Computed values

With DFT (PBEsol), we obtain for ordered ScAgCuIn0.5Ga0.5 [P-4m2] a B_0 of 108 GPa. Calculations on cadmium tin arsenide (CdSn2As2) [R-3m] with DFT (PBEsol) yield a V/N of 24.0 Å3/atom. With SCAN+rVV10, we obtain for Fe2Mn3Pt2Ni intermetallic [Pmm2] a net magnetization of 1.88 μB per atom. With r2SCAN meta-GGA, we obtain for Ba2ZnGa intermetallic [Imm2] a ρ of 5.386 g/cc, an average nearest-neighbor distance of 3.014 Å and a mean bond length between the Ga site and its 2 nearest neighbours of 2.540 Å. With BLYP, we obtain for InMn2Rh3 intermetallic [P4/mmm] (+1.6% [001] uniaxial strain, lateral dimensions fixed) a net magnetization of 1.39 μB per atom. With DFT (PBEsol), we obtain for BaTa4S6 [P4/mmm] a heat of formation of -1.09 eV/atom. With PET-OMat-S (machine-learned potential), we obtain for Pt3Cu3Ga2 intermetallic [Pmmm] (in the Ag3Cu3Ga2 lattice) a B_0 of 113 GPa. With BEEF-vdW, we obtain for mercury cadmium telluride (Hg2CdTe3) [P-3m1] a minimum optical phonon frequency ω_min at the Γ point (imaginary modes negative) of -45.96 cm⁻¹.